Simulation summary

compound; space group; system; functional; remark; result; expt.
Cs2Rb2IrO4; No. 12; -; r2SCAN meta-GGA; -; calculated smallest direct gap 1.07 eV; -
Bi3O2Se3; I4/mmm; -; HSE06 hybrid DFT; -; calculated electronic band gap 0.9 eV; -
NbVO5; No. 31; -; r2SCAN meta-GGA; -; total magnetic moment per atom 0.0 Bohr magnetons per atom; -
TaSiCl8; No. 12; -; HSE06 hybrid DFT; -; calculated smallest direct gap 2.29 eV; -
K2CoMnS4; No. 5; -; r2SCAN meta-GGA; -; "crystal density 2.71 g/cm³; formation energy with respect to competing phases 16 meV/atom; crystal binding energy relative to isolated atoms 3.69 eV/atom"; -
KZrS2; No. 166; -; r2SCAN meta-GGA; -; "crystal density 3.59 g/cm³; crystal binding energy relative to isolated atoms 4.87 eV/atom; electronic DOS g(E_F) 0.41 per eV per atom"; -
CsCuAu2S2; No. 12; -; r2SCAN+rVV10; -; ΔH_f -0.6 eV/atom; -
LiAgS; Cmc21; -; r2SCAN meta-GGA; -; V/N 23 Å³ per atom; -
KLiBe2As2; No. 99; -; r2SCAN meta-GGA; -; total magnetic moment per atom 0.0 Bohr magnetons per atom; -
CeCr3Re4O12; Im-3; -; r2SCAN+U; the magnetic order is undecided; total magnetic moment per atom 0.2 Bohr magnetons per atom; -
LaBiS3; No. 62; -; HSE06+D3; -; V/N 23 Å³ per atom; -
LiMnSe2; No. 122; double counting: fixed, kelvin: 600; PBEsol+DMFT at 600 K with a fixed double counting, paramagnetic; -; "calculated paramagnetic-phase band gap from dynamical mean-field theory 0.0 eV; largest screened local moment along one axis from paramagnetic DMFT 3.8 Bohr magnetons; largest equal-time local moment along one axis in DMFT 4.00 Bohr magnetons"; -
CsNaSn2; No. 61; -; r2SCAN meta-GGA; -; total magnetic moment per atom 0.0 Bohr magnetons per atom; -
Ba2MnTcO6; No. 187; -; r2SCAN+U; -; total magnetic moment per atom 0.0 Bohr magnetons per atom; -
HgAl2Te4; I-4; -; r2SCAN meta-GGA; -; "crystal density 5.51 g/cm³; formation energy with respect to competing phases -24 meV/atom; crystal binding energy relative to isolated atoms 2.87 eV/atom"; density 5.81 g/cm³ (defect chalcopyrite, structure assignment uncertain)
ZnMn2Se4; No. 227; transition: Curie; PBE force theorem, mean field; -; Curie temperature T_C in the mean-field approximation (force theorem) 274 K; -